DFT results

Formula; Symmetry; System; Theory; Result
ZrTiSb; P4/nmm; -; r²SCAN+rVV10; "density 7.09 g/cm³; cohesive energy 5.31 eV/atom; states at Fermi level 0.646 per eV per atom"
Sb3AsO6; P21; window: 120 400; r²SCAN+rVV10; "strongest Raman line between 120 and 400 cm⁻¹ 368 cm⁻¹; scattering efficiency of the strongest Raman line between 120 and 400 cm⁻¹ 519.6 10⁻⁹ per cm and steradian; scattering efficiency of all the Raman lines between 120 and 400 cm⁻¹, longitudinal ones aside 1258.4 10⁻⁹ per cm and steradian; share of the strongest Raman line between 120 and 400 cm⁻¹ in the spectrum's area 21 %; highest vibration at Γ, without the longitudinal shift 810 cm⁻¹"
Dy3BiGe3S12; Cc; -; r2SCAN meta-GGA; "density 5.17 g/cm³; energy above competing phases 23 meV/atom"
ThSi2-type YSi2; I41/amd; -; r2SCAN meta-GGA; "width of the hyperbolic range of photon energy 0.00 eV; chroma C* 7; lightness L* 84; redness a* -1; yellowness b* 7; least plasma energy over polarisations 5.19 eV"